DFT results

Rb3Ag2F6 (I4/mmm) by Meep, on r2SCAN -> 365 nm extinction ratio as a wire-grid polarizer 0.1 dB, pass-axis transmittance of the wire grid at 365 nm 95 %
CuCrTeO₆ (P4₂nm) by Meep, on r2SCAN+U -> 365 nm extinction ratio as a wire-grid polarizer 6.5 dB, pass-axis transmittance of the wire grid at 365 nm 80 %
Sc4CSb2 (I4/mmm) by Meep, on r2SCAN -> 365 nm extinction ratio as a wire-grid polarizer 29.0 dB, pass-axis transmittance of the wire grid at 365 nm 65 %
MnAl₂Si (P4₂/mnm), gap: own, wavelength: 365, period: 100, width: 30, height: 150 by Meep, on r2SCAN -> 365 nm extinction ratio as a wire-grid polarizer 51.8 dB, pass-axis transmittance of the wire grid at 365 nm 59 %
Zr₂Co₆B (Fm3̄m) by Meep, on r2SCAN -> 365 nm extinction ratio as a wire-grid polarizer 33.3 dB, pass-axis transmittance of the wire grid at 365 nm 69 %
ZrSe5 (Cmcm) by Meep, on r2SCAN -> 365 nm extinction ratio as a wire-grid polarizer 12.9 dB, pass-axis transmittance of the wire grid at 365 nm 71 %
W₃Si₄ (I4/mmm), gap: HSE06, wavelength: 365, period: 100, width: 30, height: 150 by an index that was given by hand (remark: with an index that was given by hand) -> 365 nm extinction ratio as a wire-grid polarizer 40.5 dB, pass-axis transmittance of the wire grid at 365 nm 62 %, film refractive index at 365 nm 3.38, film k at 365 nm 2.54
La₂ZnSb₄ (P4̄m2) by Meep, on r2SCAN -> 365 nm extinction ratio as a wire-grid polarizer 34.7 dB, pass-axis transmittance of the wire grid at 365 nm 65 %
Hf₆Fe₁₆Si₇ (Fm3̄m) by Meep, on r2SCAN -> 365 nm extinction ratio as a wire-grid polarizer 28.5 dB, pass-axis transmittance of the wire grid at 365 nm 66 %
Ta₂Al₄C₅ (R3̄m) by Meep, on r2SCAN -> 365 nm extinction ratio as a wire-grid polarizer 16.7 dB, pass-axis transmittance of the wire grid at 365 nm 71 %
Cd₂Mn₃O₈ (C2/m), gap: G0W0, wavelength: 365, period: 100, width: 30, height: 150 by Meep, on r2SCAN+U with the gap of VASP's G0W0@r2SCAN -> 365 nm extinction ratio as a wire-grid polarizer 2.2 dB, pass-axis transmittance of the wire grid at 365 nm 93 %
La4Pd3Te (P63/mmc) by Meep, on r2SCAN+rVV10 -> 365 nm extinction ratio as a wire-grid polarizer 23.2 dB, pass-axis transmittance of the wire grid at 365 nm 65 %
La2SnSe (I41/amd) by Meep, on r2SCAN -> 365 nm extinction ratio as a wire-grid polarizer 18.8 dB, pass-axis transmittance of the wire grid at 365 nm 66 %
Nd₂Rh₂Pd₄B (P4/mmm) by Meep, on r2SCAN -> 365 nm extinction ratio as a wire-grid polarizer 31.7 dB, pass-axis transmittance of the wire grid at 365 nm 66 %
Ti₃ZnO (Cmcm) by Meep, on r2SCAN -> 365 nm extinction ratio as a wire-grid polarizer 26.1 dB, pass-axis transmittance of the wire grid at 365 nm 66 %
CaPtP (Pmc2₁) by Meep, on r2SCAN+rVV10 -> 365 nm extinction ratio as a wire-grid polarizer 24.5 dB, pass-axis transmittance of the wire grid at 365 nm 66 %
PtInGe (F4̄3m) by Meep, on r2SCAN -> 365 nm extinction ratio as a wire-grid polarizer 29.2 dB, pass-axis transmittance of the wire grid at 365 nm 69 %
BaMn₃Ti₁₈O₃₈ (R3̄) by Meep, on r2SCAN+U with the gap of HSE06 -> 365 nm extinction ratio as a wire-grid polarizer 2.5 dB, pass-axis transmittance of the wire grid at 365 nm 91 %
K₃LiIrO₄ (C2/c) by Meep, on r2SCAN with the gap of HSE06 -> 365 nm extinction ratio as a wire-grid polarizer 0.8 dB, pass-axis transmittance of the wire grid at 365 nm 93 %
pyrochlore Tl₂Mn₂O₇ by Meep, on r2SCAN -> 365 nm extinction ratio as a wire-grid polarizer 34.6 dB, pass-axis transmittance of the wire grid at 365 nm 64 %
Tc₄Al₁₁ (P1̄) by Meep, on r2SCAN -> 365 nm extinction ratio as a wire-grid polarizer 48.3 dB, pass-axis transmittance of the wire grid at 365 nm 60 %
DyMg3 (Fm-3m) by Meep, on r2SCAN+rVV10 -> 365 nm extinction ratio as a wire-grid polarizer 25.4 dB, pass-axis transmittance of the wire grid at 365 nm 69 %
Ge₂Te₃ (P1̄), gap: own, wavelength: 365, period: 100, width: 30, height: 150 by Meep, on r2SCAN+rVV10 -> 365 nm extinction ratio as a wire-grid polarizer 25.8 dB, pass-axis transmittance of the wire grid at 365 nm 67 %
Rb3MnH5 (I4/mcm) by Meep, on r2SCAN with the gap of HSE06 -> 365 nm extinction ratio as a wire-grid polarizer 0.0 dB, pass-axis transmittance of the wire grid at 365 nm 96 %